Simulation summary

| compound | case | method | remark | ¹⁷O NMR quadrupolar coupling parameter C_Q [MHz] |
|---|---|---|---|---|
| amorphous form of InGaZnO4 | O atom (bonded to 1 In and 2 Zn; 3.66 Å from the defect) at interstitial H (charge -1; as H on metal; nearest metals Zn at 1.8 Å, In at 2.0 Å, Ga at 2.8 Å, Ga at 3.1 Å and In at 3.2 Å) | HSE06 on r²SCAN geometries | such values missed their lab check; a learned potential made the glass; usually not the lowest form at this charge | 3.24 |